Computed values

| Crystal | Symmetry | System | Theory | Debye temperature from elastic constants [K] | measured |
|---|---|---|---|---|---|
| gallium nitride | - | - | GGA-PBE | 608.5 | Debye temperature 600 K (298 K) |
| MoTi | #221 | - | EAM (force field) | 448.2 | - |
| Sn2Si5Ge7 | #44 | Imm2 order with 29% unlike pairs | GGA-PBEsol | 369.1 | - |
| Al4PAs2Sb | Amm2 | - | PET-OMat-S (machine-learned potential) | 363.5 | - |
| In6P5As | #21 | - | SevenNet-0 (machine-learned potential) | 267.5 | - |
| nickel | - | - | GGA-PBEsol | 516.7 | Debye temperature 375 K (fcc, mean value) |
| hexagonal close-packed palladium | - | - | SevenNet-0 (machine-learned potential) | 263.7 | Pd (phase not stated): Debye temperature 275 K (calorimetric, from data near half the Debye temperature) |
| ruthenium diphosphide | #58 | on the lattice of RuAs2 | r2SCAN+rVV10 | 578.7 | - |
| BaK2GeO4 | #82 | - | GGA-PBEsol | 171.0 | - |
| PbSi5C6 | #157 | - | GFN1-xTB (tight binding) | 709.8 | - |
| InAgO | C2/c | - | GGA-PBEsol | 141.3 | - |
| CSi5 | #156 | - | GGA-PBEsol | 608.0 | - |
| Ru2MoTi | #123 | - | GGA-PBEsol | 455.9 | - |
| Tl2As2TiS6 | #147 | - | GGA-PBE | 193.8 | - |
| RuFe | #221 | - | GGA-PBEsol | 454.0 | - |
| In2GaP2As | I-4m2 | - | r²SCAN | 314.1 | - |
| Ga2In4N3As3 | #8 | - | PET-MAD-S 1.6 (machine-learned potential) | 311.1 | - |
| Mg3ZnO4 | Cmmm | - | SevenNet-l3i5 (machine-learned potential) | 682.5 | - |
| hcp silver | #194 | started as hcp | PET-OMAD-S (machine-learned potential) | 255.5 | Ag (Fm-3m): Debye temperature 220 K (approximate, rounded value) |
| Mo2NbN3 | #194 | - | PET-MAD-S 1.6 (machine-learned potential) | 690.8 | - |
| ordered Cs1.5K0.5AgSb | #6 | - | GGA-PBE | 106.5 | - |
| Mg4PBr5 | #189 | - | GGA-PBE | 200.5 | - |
| YAg2 | P6/mmm | - | GGA-PBEsol | 208.0 | - |
| SnSi3CGe3 | #25 | - | PET-OMAD-S (machine-learned potential) | 374.5 | - |